Compound & Symmetry & Case & Method & Result \\
\hline
CClSb & I4mm & - & MVS & computed min. direct gap 3.002 eV \\
tetragonal Al5P2As3 & I-4m2 & at 1 GPa & mBJ & computed band gap 2.2 eV \\